DFT results

formula; case; functional; remark; result
Si–Si backbond cleavage by aqueous HF2⁻ at SiF-Si in the H-terminated Si9 dimer cluster model of Si(100); 3 further explicit waters, etchant at 1 mol/L, associative path; PBE0-D3(BJ)/SMD//B3LYP-D4; "this method missed its lab check; no saddle was found, so a constrained structure stands in for it"; Gibbs energy of the third transition state relative to the separated reactants (Si-F forms and H transfer, 25 °C) 84.7 kJ/mol
aqueous-phase scission of the silicon–oxygen bond in Si(OSiH3)(OH)2-OSiH3 (a molecular model for SiO2) by HF; 6 further explicit waters, etchant at 1 mol/L, associative path; LC-ωPBE-D3(BJ)/SMD//B3LYP-D4; "this method missed its lab check; in ωB97M-V/SMD it lies below a neighboring minimum, so is no barrier from that side"; Gibbs energy of the third transition state relative to the separated reactants (Si-O breaks, 25 °C) 48.3 kJ/mol
the aqueous cleavage of the Hf-O bond of Hf(OH)3-OY(OH)2(H2O) (a cluster model of doped or mixed HfO2) by HF2⁻; 3 further explicit waters, etchant at 1 mol/L, a path on which the metal first binds the new group; ωB97M-V/C-PCM//B3LYP-D4; "this method missed its lab check; no saddle was found, so a constrained structure stands in for it; includes the metal's uptake of water; the metal may hold too few waters; forms with a further bridge, which can be much lower, were left out"; Gibbs energy of the third transition state relative to the separated reactants (Hf-O breaks, 25 °C) -138.3 kJ/mol
the aqueous cleavage of the Si-Si bond of SiH2-SiH2 in the ring SiH2(SiH2)4 (a cluster model of amorphous silicon) by HF2⁻; 3 further explicit waters, etchant at 1 mol/L, associative path; ωB97M-V/SMD//B3LYP-D4; "this method missed its lab check; no saddle was found, so a constrained structure stands in for it"; Gibbs energy of the third transition state relative to the separated reactants (Si-F forms and 2 H transfers, 25 °C) 78.3 kJ/mol